| Crystal | Symmetry | Case | Functional | Work function [eV] | measured |
|---|---|---|---|---|---|
| Pt2NiCu3 | - | (001) film, about 11 Å thick (on the ordered crystal's own axes), with Fe for the outermost Cu | DFT-PBEsol | 5.21 | - |
| (1 1 0) Sc2NbZn surface | P4/mmm | 6.5 Å film | hybrid DFT (HSE06) | 3.51 | - |
| (0001) 9R Li surface | R-3m | 14.9 Å film | vdW-DF | 2.61 | Li (phase not stated): work function = 2.9 eV (relatively uncertain value, field emission) |
| (1 0 1) CoSn4 surface | P4/nbm | 8.3 Å film | HISS+SOC | 4.60 | - |
| (0001) Pt2Au surface | P-3m1 | 20.9 Å film | SG4 | 5.78 | - |
| WSeTe | C2/m | sheet, 2 layers | vdW-DF | 4.78 | - |
| (10-10) ZrNiAl-type LaPdSn surface | - | 13.1 Å film | rev-vdW-DF2 | 2.95 | - |
| (11-20) Zr2TaMoC4 surface | R3m | 8.0 Å film | DFT (r2SCAN) | 3.50 | - |
| (1 1 0) RhCoZnAl surface | F-43m | 10.3 Å film | HSE12s | 4.56 | - |
| (1 0 0) PdAuAg4 surface | C2/m | 17.0 Å film | r2SCAN+SOC | 4.18 | - |
| (11-20) Hf2PdP2 surface | P6_3/mmc | 7.8 Å film | DFT (r2SCAN) | 4.32 | - |
| La3Ag4Sn2Ge2 | C2/m | (110) surface, 6.5 Å film | HSEsol | 3.41 | - |
| NiCu | - | (001) film, about 12 Å thick, with Mn for the outermost Cu | mBEEF | 4.50 | - |
| HfTiNi2 | - | (11-20) film, about 8 Å thick (on the ordered crystal's own axes) | DFT (r2SCAN) | 3.93 | - |
| (1 1 0) Sc5SiS4 surface | I4/m | 5.8 Å film | HSE12s | 2.64 | - |
| ZrPd2Zn2 | - | (100) film, about 11 Å thick (on the ordered crystal's own axes) | hybrid DFT (HSE06) | 4.38 | - |